Computed values

formula  system  method  result
GeH$_{2}$(GeH$_{3}$)–H species in the aqueous phase  before any attack on the bond shown by the dash  B3LYP-D4/C-PCM  Ge-H distance (bond to the leaving group) 1.543 Å
the intermediate in the aqueous cleavage of the Ge-H bond of Ge(GeH3)(OH)2-H (a cluster model of germanium) by HF2⁻  3 further explicit waters, etchant at 1 mol/L, associative path; at this point: adduct  B3LYP-D4/C-PCM  Ge-H distance (bond to the leaving group) 1.539 Å; Ge-F distance (new bond) 2.000 Å; angle between the new bond and the bond to the leaving group 91 degrees